Simulation summary

compound & symmetry & functional & remark & net magnetic moment μ [μB/atom] \\
\hline
Sn$_{8}$Be$_{7}$PtAs$_{16}$ & I$\bar{4}$, no. 82 & r2SCAN meta-GGA & - & 0.0 \\
TiZnAl2 & P4/mmm & r2SCAN meta-GGA & - & 0.0 \\
Cd$_{7}$Mg$_{8}$SrO$_{16}$ & P$\bar{1}$, no. 2 & r2SCANh & - & 0.0 \\
Ru$_{2}$W & Immm, no. 71 & r2SCAN meta-GGA & - & 0.0 \\
InMg$_{2}$SbO$_{6}$ & R3, no. 146 & r2SCAN meta-GGA & - & 0.0 \\
CoMgAs$_{2}$O$_{7}$ & P1, no. 1 & r2SCAN+U & - & 0.0 \\
KSbO$_{2}$ & C2/c, no. 15 & r2SCAN+rVV10 & - & 0.0 \\
Nb$_{4}$Sr$_{3}$O$_{12}$ & Im$\bar{3}$m, no. 229 & r2SCAN meta-GGA & - & 0.0 \\
Rh2WO6 & P42/mnm & GGA-PBEsol & - & 0.0 \\
GaBaN & Cmcm, no. 63 & r2SCANh & - & 0.0 \\
ZrHf$_{5}$N$_{5}$ & C2/m, no. 12 & r2SCAN meta-GGA & - & 0.0 \\
SnScCuS$_{3}$ & Cmc2$_{1}$, no. 36 & r2SCAN+rVV10 & - & 0.0 \\
RhNi$_{3}$La$_{4}$ & Pmm2, no. 25 & r2SCAN meta-GGA & - & 0.0 \\
MgAg$_{2}$GeO$_{4}$ & Pc, no. 7 & r2SCAN+rVV10 & - & 0.0 \\
AlLu$_{4}$N$_{3}$ & P6$_{3}$/mmc, no. 194 & r2SCAN+rVV10 & - & 0.0 \\
CuMnCl3 & Pnma & r2SCAN+U+rVV10 & - & 0.0 \\
LiHoS2 & R-3m & r2SCAN+rVV10 & 4f moments left out & 0.0 \\
Cs6Cr2O7 & P21/c & HSE06 hybrid DFT & - & 0.0 \\
Sc$_{2}$BiO$_{2}$ & I4/mmm, no. 139 & GGA-PBEsol & - & 0.0 \\
Zr$_{4}$C$_{3}$N & R$\bar{3}$m, no. 166 & GGA-PBEsol & - & 0.0 \\
Hf5Si3 & P63/mcm & GGA-PBEsol & - & 0.0 \\
Ti$_{2}$CrLiN$_{4}$ & Imma, no. 74 & r2SCAN meta-GGA & - & 0.0 \\
CuCa$_{8}$Sr$_{23}$O$_{32}$ & Pmmm, no. 47 & r2SCAN0 & the magnetic order is undecided & 0.0 \\
α-Sr$_{2}$Cu(BO$_{3}$)$_{2}$ & - & r2SCAN meta-GGA & the magnetic order is undecided & 0.1 \\